Calculated properties

Formula	System	Functional	Remark	Polarization switching barrier [meV per formula unit]
wurtzite Al0.67Sc0.33N containing 16.7 at.% yttrium relative to total cations	(0001) thin film, -3% epitaxial strain, one Al24Sc16Y8N48 SQS supercell, lowest unconstrained path found for ferroelectric switching of 48 f.u.	r2SCAN+rVV10	not checked against measurements	57.8
wurtzite Zn0.67Mg0.33O with Ti on 4.17% of the cation sites and compensating vacancies on 4.17% of the cation sites	stress-free, one quasi-random Zn28Mg16Ti2O48 cell, lowest unconstrained path found for polarization reversal in 48 formula units	HSE06 on r2SCAN+rVV10 geometries	not checked against measurements	14.8